Calculated properties

At the r2SCAN level, CrZn3 (space group I4/mmm, No. 139) (spins alternating (100) planes) shows a N(E) within ~0.4 eV of EF of 0.472 states/eV per atom, a largest on-site spin moment of 3.560 μ_B and an energy relative to the FM-initialized state of 107.5 meV per Cr atom.

According to r2SCAN+D3(BJ), Ti2SSeTe2 (space group R3m, No. 160) has a ρ_calc of 5.346 g/cm³, a mean nearest-neighbour distance of 2.588 Å, a cell length a of 3.571 Å, a c lattice constant of 38.99 Å and a Ti-site bond length averaged over the 6 nearest neighbours of 2.642 Å.

At the CHGNet 0.3.0 (machine-learned potential) level, L12 TiCo3 (space group Pm-3m, No. 221) (+0.8% uniaxial strain along [111]) shows a ΔE vs. the undeformed cell of 0.336 meV/atom and a uniaxial stress (tension positive) of 1.123 GPa.

At the r2SCAN level, BePbSn2As4 (space group I-4, No. 82) shows an atomic volume of 27.5 Å^3/atom.

According to DD-RSH-CAM, C16Cl8N2 (space group P-1) has a computed Eg (direct) of 2.841 eV.

According to optPBE-vdW, MgLaIrGe2 (space group F222) (F222 order) has a N(E) within ~0.4 eV of EF of 0.489 states/eV per atom.

According to TASK, orthorhombic barium indate (+2% uniaxial strain along [010]) has a me* of 0.32 m_0.

According to rVV10, CS2 (space group P42/mnm) (at 4 GPa) has a computed Eg (direct) of 2.105 eV.

According to PET-MAD-S 1.6 (machine-learned potential), La4H11F (space group Cm, No. 8) has an atomic volume of 12.5 Å^3/atom.

According to HSE06, V2Al (space group I4/mmm) (on the lattice of Nb2Al) has a N(E) within ~0.2 eV of EF of 0.647 states/eV per atom, a Fermi velocity averaged over the Fermi surface of 3.892 10⁵ m/s, a G_VRH of 52.16 GPa, an E_Hill of 117.0 GPa, a C11 of 91.48 GPa and a C12 of 23.39 GPa.

According to PET-OMat-S (machine-learned potential), Hg3TeSe2 (space group Cmc21, No. 36) has an atomic volume of 32.8 Å^3/atom.

According to mTASK, LaFCl2 (space group R3m, No. 160) has a computed Eg of 5.98 eV.